Q: What does r2SCAN on HSE06 geometries give for the W_Hf-H_i complex in monoclinic HfO2 in P21/c (charge -1, spin 1, about C1 symmetry, nucleus: O with 2 Hf at 2.04 to 2.06 Å and 1 W at 2.18 Å, 2.18 Å from the atom with the most spin) (remark: the sign means little, as η is near 1)?
A: The ¹⁷O nuclear quadrupole coupling e²Qq/h is 1.52 MHz.